Computed values

[PBEsol] WS2, neutral S-on-W antisite in a sheet, 36-atom cell: ionization potential = 5.32 eV
[PBE] AlGaIn2As4(010) surface [Cm], 8.3 Å slab: ionization potential = 4.95 eV